{"formula": "NaRuO3", "sg": "R-3m", "xc": "PBEsol+DMFT", "largest long-lived d-shell local moment in the paramagnetic state [Bohr magnetons]": 0.292, "largest unscreened (instantaneous) d-shell local moment [Bohr magnetons]": 1.614, "quasiparticle mass enhancement": 1.273}